{"compound": "hydroxylated β-Ga2O3(010), with 5.8 terminal OH and 5.8 bridging OH per nm²", "system": "surface Ga atom (bonded to 5 O, and to Br of the adsorbate; 1.7 Å below the adsorbate-free surface's top heavy atom) beside reacted HBr (split into Br (on Ga) and H (on O)), coverage 0.73 per nm²", "method": "r2SCAN+rVV10", "remark": "other products may be lower", "minimum Ga–O bond length [Å]": 1.91, "longest Ga–O bond length [Å]": 2.13, "gallium–bromine bond distance to the adsorbate [Å]": 2.65}
{"compound": "hydroxylated α-cristobalite SiO2(101) (single silanols, 4.9 OH/nm²)", "system": "band of the wag of CH2 bonded to C and Zn (mixed with the rock of CH3 bonded to C; one mode per cell) at the reacting site after the step O-SiMe3* + ZnEt2 → O-ZnEt* + SiMe3Et (earlier: SiMe3(NMe2) binds at O-H and loses NMe2 as HNMe2), computational cell 1.6 nm² in area", "method": "DFT-PBEsol", "remark": "not checked against measurements; the product may have lower forms", "integrated IR absorption intensity per cell, polarised along the surface normal [km/mol]": 0.2}
{"compound": "Co(0001) (clean surface)", "system": "ordered monolayer of the phosphonic acid C12H24F3O3P (R-PO(OH)2 → RPO3H* + ½ H2, R = 12,12,12-trifluorododecyl), surface density 4.76 molecules per nm², 1 in each cell", "method": "rev-vdW-DF2", "remark": "not checked against measurements; uncertain by about 0.2 μB", "spin moment of the ferromagnetic slab after coating minus that before [μB per molecule]": 0.1}
{"compound": "the aqueous oxidation of the Ge-H bond of Ge(GeH3)(OH)2-H (a cluster model of germanium) by H2O2", "system": "3 further explicit waters, etchant at 1 mol/L, an alternative to the lowest path found, one-step oxidation", "method": "ωB97M-V/SMD//B3LYP-D4", "remark": "this method missed its lab check; probably too high, as this functional overestimates saddles with a long O-O bond; ωB97M-V's barriers for Ge and SiGe are far above those from measured etch rates", "free energy of activation ΔG_act (25 °C, max. rise from reactants or any prior minimum) [kJ/mol]": 161.9}
{"compound": "magnesium oxide (MgO)", "system": "complex formed by an oxygen vacancy and a gallium-on-magnesium substitution, charge +1, atom: Mg with 5 O at 2.02 to 2.08 Å, 2.2 Å from the defect", "method": "PBEsol ΔSCF on r2SCAN geometries", "remark": "such values missed their lab check, which had only other elements; the frozen core may make Mg's shifts 10 to 20% too large", "ΔBE(Mg 2p) vs. defect-free bulk [eV]": 0.41}
{"compound": "amorphous oxide of In and Zn in the atomic ratio 5:1", "system": "Zn atom (neighbours O at 1.90, 1.97, 2.00 and 2.11 Å; nearest metal In at 3.00 Å), quenched sample no. 6, free of defects", "method": "DFT-r2SCAN", "remark": "not checked against measurements; a learned potential made the glass", "initial-state Zn 1s core-level binding energy shift relative to the Zn average in the defect-free film [eV]": -0.08}
{"compound": "polar orthorhombic (Pca21) HfO2 with Ca on 6.25% of the cation sites and compensating vacancies on 3.12% of the O sites", "system": "film orientation (001), biaxial strain 0%, one Hf30Ca2O62 SQS, switching path: uniform, polar ↔ spacer layer swap", "method": "HSE06 on r2SCAN+rVV10 geometries", "calculated bandgap (at the transition state) [eV]": 5.44}
{"compound": "Zr segregated at the Σ5 (210)[001] symmetric tilt grain boundary in fcc Rh", "system": "area per solute atom of 0.81 nm²", "method": "DFT-r2SCAN", "remark": "not checked against measurements; the host has moments that may be an artifact", "segregation energy to the free surface, referenced to a substitutional solute in bulk Rh, most favourable site on either fracture surface (negative favours segregation) [eV]": -0.48}
{"compound": "4H-SiC(0001) with one OH group on each top-layer Si", "system": "reaction O-H* + InMe3 → O-InMe2* + CH4 (first ligand exchange), simulation box cross-sectional area: 0.98 nm2", "method": "RPBE//r2SCAN+rVV10", "remark": "r2SCAN+rVV10 missed its lab check on barriers; on the hexagonally stacked one of this polytype's two terraces", "intrinsic activation energy (adsorbed state to transition state) [eV]": 0.81, "energy of the transition state with respect to the infinitely separated reactants [eV]": 1.16, "reverse activation barrier Ea,r with respect to the adsorbed products [eV]": 1.87, "overall barrier for reaction and desorption, taken as the largest uphill energy difference from any earlier to any later state [eV]": 1.16}
{"compound": "gaseous BeO", "system": "name: beryllium monoxide", "method": "binary-encounter-Bethe (BEB) theory on Hartree-Fock orbitals with an ωB97M-V threshold", "remark": "this method missed its lab check", "maximum total electron ionization cross section σ_max [Å²]": 4.33}
{"compound": "gaseous NCl2", "system": "name: nitrogen dichloride", "method": "G0W0@ωB97X-D3(BJ)//ωB97X-D3(BJ)", "remark": "not checked against measurements", "binding energy of occupied level 1, counted from the highest, with levels of like energy grouped [eV]": 10.5, "binding energy of occupied level 2, counted from the highest, with levels of like energy grouped [eV]": 11.4, "binding energy of occupied level 3, counted from the highest, with levels of like energy grouped [eV]": 11.8, "binding energy of occupied level 4, counted from the highest, with levels of like energy grouped [eV]": 12.3, "binding energy of occupied level 5, counted from the highest, with levels of like energy grouped [eV]": 13.1, "binding energy of occupied level 6, counted from the highest, with levels of like energy grouped [eV]": 14.4}
{"compound": "gaseous CuCl(C2H4)", "system": "name: chloro(ethylene)copper", "method": "CCSD(T)//ωB97X-D3(BJ)", "remark": "not checked against measurements; this method's vertical and adiabatic electronic energies are in an impossible order, so at least one is poor", "IP_vert [eV]": 9.76, "AIE [eV]": 9.96}
{"compound": "zinc-blende AlP", "space_group": "F-43m", "system": "Ir on Al's site", "method": "DFT-r2SCAN", "QTAIM charge of the Ir atom with the defect in the +2 charge state [e]": -0.12, "QTAIM charge of the Ir atom with the defect in the +1 charge state [e]": -0.12}
{"compound": "an antiparallel bilayer of MoGe2N4 sliding from AbBcBbA BaAcAaB to AbBcBbA CbBaBbC stacking", "system": "sites lettered from the bottom, anions in capitals", "method": "rev-vdW-DF2", "remark": "not checked against measurements", "a (fixed at the monolayer value) [Å]": 3.010, "peak interlayer shear stress (out of AbBcBbA BaAcAaB stacking) [MPa]": 1080}
{"compound": "H_Pt defect 1.0 Å beneath the Si-terminated (011) surface of PtSi", "system": "b<a<c, H to one side of the vacancy, vacancy creation included", "method": "rev-vdW-DF2", "remark": "metastable, as the impurity lies lower away from the site", "height of the hydrogen atom over the uppermost atoms of the pristine surface [Å]": 0.04, "off-site relaxation distance of hydrogen [Å]": 1.96, "H–Si nearest-neighbour distance [Å]": 1.70, "H–Pt nearest-neighbour distance [Å]": 1.80, "QTAIM charge of H [e]": -0.36, "largest shift in a host atom's position [Å]": 0.38}
{"compound": "the reaction CH4* → CH3* + H* on Al/Ru-terminated RuAl(110)", "method": "rev-vdW-DF2", "remark": "this method missed its lab check", "energy barrier for the surface reaction from the adsorbed initial state [eV]": 0.60, "saddle-point energy with respect to the gaseous reactant [eV]": 0.40}
{"compound": "TaCl5/Al3Ta(110) (Al-terminated, Al precoverage 17.2 nm⁻²)", "system": "slab area 1.4 × 10⁻¹⁴ cm² per cell", "method": "optB88-vdW//rev-vdW-DF2", "remark": "the same calculation in rev-vdW-DF2 missed its lab check on clean surfaces; an adsorbed state may be short-lived", "adsorption energy ΔE_ads (exothermic negative) [eV]": -1.08, "change in adsorption energy relative to the clean surface (positive = weaker binding) [eV]": 1.25}
{"compound": "bare Al(111)", "system": "F atom (bonded to Al of the surface) of the adsorbed product of the step WF6 → WF5* + F*, coverage 0.91 per nm²", "method": "PBEsol ΔSCF on r2SCAN+rVV10 geometries", "remark": "not checked against measurements; the product may have lower forms", "F 1s binding energy shift relative to F bonded to W in gas-phase WF6 (work function of the adsorbate-free surface added) [eV]": -5.48}
{"compound": "amorphous oxide of Ga and Zn in the atomic ratio 1:1", "system": "O atom (of a hydroxyl; neighbours Ga at 1.89 Å (which has 4 O), Zn at 2.01 Å (4 O), Zn at 2.25 Å (4 O); H at 1.011 Å; 1.01 Å from the defect) at interstitial H (charge +1; as a hydroxyl; nearest metals Ga at 2.3 Å, Zn at 2.4 Å, Zn at 2.5 Å, Ga at 2.7 Å and Ga at 2.8 Å), 1 eV smearing, energy calibration from the experimental ZnO peak position", "method": "r2SCAN with a full core hole", "remark": "not checked against measurements; a learned potential made the glass", "σ_peak of the O K-edge absorption (single peak) [Mb]": 1.61}
{"compound": "a 2-atom Ru cluster on Si(111), with one CH3 on each top Si atom", "system": "unreacted with the surface", "method": "HSE06+D3(BJ)//r2SCAN+rVV10", "remark": "the same calculation in r2SCAN+rVV10 missed its lab check; an atom lies within the surface; may include a change of the surface itself; the lowest form lies wholly beneath the top layer; the two forms lie at unlike depths, so it's no preference of shape; the flat form isn't level", "energy difference between heaped or upright and flat-lying structures (former minus latter) [eV]": 6.96}
{"compound": "InGaZnO4 (amorphous, quench rate = 3 K/ps)", "system": "O atom (neighbours Ga at 1.80 Å (which has 4 O), Zn at 1.94 Å (4 O), Zn at 1.99 Å (5 O); 3.3 Å from the defect) at an O vacancy (charge 0; the missing O was bonded to 2 In, 1 Ga and 1 Zn; nearest metals Ga at 1.5 Å, Zn at 1.8 Å, In at 2.0 Å, In at 2.5 Å and Zn at 3.3 Å)", "method": "r2SCAN with half a core hole", "remark": "such values missed their lab check; a learned potential made the glass", "defect-induced shift of the same atom's O K-edge onset [eV]": -0.27, "shift of the intensity-weighted mean energy of the O K-edge absorption vs. the same atom with the defect absent [eV]": 0.24}
{"compound": "amorphous Ga-Zn oxide (Ga:Zn = 5:1)", "system": "Ga atom (with a share of the trapped electrons; neighbours O at 1.90, 1.90 and 1.96 Å; nearest metal Ga at 2.64 Å; 1.52 Å from the defect) at an O vacancy (charge 0; the missing O was bonded to 3 Ga; nearest metals Ga at 1.5 Å, Ga at 1.8 Å, Ga at 2.4 Å, Zn at 3.2 Å and Ga at 3.5 Å)", "method": "HSE06 on r2SCAN geometries", "remark": "such values missed their lab check; a learned potential made the glass", "⁷¹Ga quadrupolar coupling constant C_Q [MHz]": -24.7, "quadrupolar asymmetry parameter ηQ": 0.43}
{"compound": "pristine α-Al2O3(0001)", "system": "band of the Al-O stretch of O bonded to three Al and Hf (mixed with the antisymmetric Al-O stretch of O bonded to three Al and Hf; Hf-O stretch of O bonded to three Al and Hf; one mode per cell) at the reacting site after the step HfCl4 → HfCl3* + Cl*, computational cell 1.4 nm² in area", "method": "DFT-PBEsol", "remark": "not checked against measurements; other bonds also changed, which the equation doesn't show; the product may have lower forms; rough, from few k-points", "infrared intensity per cell, sum of the two in-plane polarizations [km/mol]": 230}
{"compound": "solid Ti(C15H39N4Si3)(NHtBu) (C15H39N4Si3 has SMILES C[Si](C)(C)[N-]CCN(CC[N-][Si](C)(C)C)CC[N-][Si](C)(C)C)", "system": "molecular crystal, space group Cc, 2 formula units per primitive cell, hypothetical packing copied from the Zr analogue, an ordered model of a disordered crystal", "method": "rev-vdW-DF2", "remark": "this method missed its lab check on differences between like compounds; this functional's sublimation energies depend on the pseudopotentials", "vibrationless sublimation energy Δ_subE at 0 K [kJ/mol]": 138.9, "latent heat of sublimation at 298 K [kJ/mol]": 136.3, "ΔE (crystal → unrelaxed gas-phase molecules) [kJ/mol]": 144.6, "energy change on relaxing an isolated molecule from its crystal geometry [kJ/mol]": -5.6}